First-principles data

Compound, Space group, Case, Method, Remark, Result
m-HfO2, -, "complex of a Ca atom occupying a Hf lattice site and a C atom occupying an O lattice site, lowest-energy structure taken separately for each charge", DFT (r2SCAN), the supercell may bias an open shell's anisotropy; not checked against measurements, "biaxial strain coefficient of the formation energy, (001) plane, tensile strain positive, charge state q = 0 -185 meV/%; slope of defect formation energy vs. axial tensile strain, uniaxial stress in the [100] direction, q = 0 -133 meV/%"
monoclinic Ga2O3, -, "complex of a Ga monovacancy and a Zr atom occupying a Ga lattice site, lowest-energy structure taken separately for each charge", DD-r²SCAN, the supercell may bias an open shell's anisotropy; not checked against measurements, "biaxial strain coefficient of the formation energy, (001) plane, tensile strain positive, charge state q = 0 -50 meV/%; slope of defect formation energy vs. axial tensile strain, uniaxial stress in the [100] direction, q = 0 -41 meV/%"
α-quartz SiO2, P3221, "Ga on Si's site next to Sn on Si's site, in its lowest form at each charge", DD-r²SCAN, the supercell may bias an open shell's anisotropy; not checked against measurements, "biaxial strain coefficient of the formation energy, (001) plane, tensile strain positive, charge state q = 0 -89 meV/%; strain derivative of the defect formation energy for uniaxial stress along [100] (tensile strain positive), charge state 0, minimum over defect orientations -63 meV/%; dE_f/dε for uniaxial stress ∥ [100] (ε > 0 in tension, q = 0, max. over orientations) -19 meV/%"
rutile SnO2, -, "Pt atom occupying a Sn lattice site, lowest-energy structure taken separately for each charge", hybrid DFT (HSE06), the supercell may bias an open shell's anisotropy; not checked against measurements, "sensitivity of the defect formation energy to biaxial tensile strain in the (001) plane, charge state +1, electron chemical potential at the VBM 112 meV/%; slope of defect formation energy vs. tensile strain, uniaxial stress along [100], charge +1, Fermi level at the valence band edge 23 meV/%"